| Compound | Space group | Method | Remark | Mixing enthalpy with respect to Pmc21 TaNbO<sub>5</sub> and Pmc21 TaSbO<sub>5</sub> [meV/atom] |
|---|---|---|---|---|
| Ta<sub>2</sub>NbSbO<sub>10</sub> | Pm | WC | doubtful: it includes the strain energy of another functional's geometry | 55.35 |